With MACE-MPA-0 (machine-learned potential), we obtain for Pb$_4$SnS$_5$(010) (No. 71) (d$_{slab}$ = 5.8 Å) a surface energy per unit area of 0.1 J m⁻².
With PBE+D3(BJ), we obtain for a neutral Mo vacancy in WMoS2Se2 (P-6m2) (24-atom cell, from the pure elements) an energy of formation of 6.8 eV.
Calculations on In2GaAlSbAs3 (Cm) with PET-OMAD-S (machine-learned potential) yield a Voigt–Reuss–Hill shear modulus of 25.59 GPa, a Hill-averaged Young's modulus of 66.11 GPa, a highest Γ-point phonon frequency of the simulation cell of 324.6 cm-1 and a ΔE$_{mix}$ vs. Cm In$_2$GaAlSb$_4$ and Cm In$_2$GaAlAs$_4$ of 26.46 meV per atom.
Calculations on an ultrathin sheet of Al$_4$Ga$_2$TeSe$_5$ with r2SCAN (remark: doubtful) yield an EA of 3.9 eV.
Calculations on a neutral Y vacancy in YRu3B2 (P6/mmm) (36-atom cell) with r2SCAN yield a mean density of states in a window of roughly ±0.4 eV centred on E$_F$ of 0.724 states/eV per atom.
Calculations on RuNiAl$_2$ (No. 225) with r2SCAN+rVV10 yield a mean density of states in a window of roughly ±0.4 eV centred on E$_F$ of 0.334 states/eV per atom.
With PBEsol, we obtain for a Cl-on-S substitution (ClS) in a sheet of TiSSe (on 1 of 12 sublattice sites) (remark: doubtful) a substitutional energy of -0.6 eV.
With PBEsol, we obtain for Cs2PbGeI6 (Fm-3m) an enthalpy of formation of -1.1 eV per atom.